Simulation summary

α-MoB2 (11-20) (P6/mmm), 4.5 Å thick | r2SCAN | surface energy per unit area 2.33 J/m2
Sc5In2Al (Fmmm), zinc substituting for aluminum (Zn_{Al}), 1 out of 4 | PBEsol (remark: doubtful: it relaxed to a cell whose proportions differ from the given one's by over 8%) | DOS near EF (about ±0.4 eV) 1.188 states/eV per atom
BaInO3 (Pm-3m), neutral Ba vacancy, 35-atom cell | r2SCAN | DOS near EF (about ±0.4 eV) 1.037 states/eV per atom
HfTiGe (P31m), Mo substituting for Hf, 1 in 9 | r²SCAN+SOC | DOS near EF (about ±0.4 eV) 0.484 states/eV per atom
Mn2FeCo, (11-20) film, about 7 Å thick, with Ti for the outermost Mn | r2SCAN (remark: doubtful) | work function φ 3.56 eV
Nb2VWC3 (R3m), neutral W-on-V antisite, 28-atom cell, from the pure elements | r2SCAN | defect formation energy 0.66 eV
orthorhombic LuFeO3 (100), 11.0 Å thick | PET-OMat-S (machine-learned potential) | surface energy per unit area 1.24 J/m2
La2Y3LuO9 (P3m1), neutral lutetium antisite on the yttrium site (Lu_{Y}) (site 2 of 3), relative to the pure elements, supercell of 45 atoms | HSE06 (remark: doubtful: it includes the strain energy of another functional's geometry) | defect formation energy 0.25 eV
half-Heusler ZrNiBi | LDA | volume 19.4 A^3/atom
Rb2AgRhCl6 (110) (Fm-3m), 7.0 Å thick | HSE06 | computed smallest direct gap 2.299 eV
Cs2GeBr5I (I4mm) | PET-OMat-S (machine-learned potential) | volume 39.7 A^3/atom
PuOF (P4/nmm), phosphorus substituting for oxygen (P_{O}), 1 out of 8 | LDA+U | total magnetization of the cell 39 μB | maximum spin magnetic moment on a single atom 4.299 μB